First-principles data

compound & symmetry & case & method & result \\
\hline
LaY₂LuO₆ & #156 & - & DFT-PBEsol & ΔE_f -3.52 eV atom⁻¹ \\
Ag₂CaCl₄ & #12 & - & r2SCAN+D3(BJ) & average volume per atom 25.1 Å³ per atom \\
AuPd₂In & #139 & - & r2SCAN+D3(BJ)-ATM & ΔE_f -0.48 eV atom⁻¹ \\
NiAs-type TiSe & - & -2% (112̄0) biaxial strain & DFT-r2SCAN & calculated band gap E_g 0.00 eV \\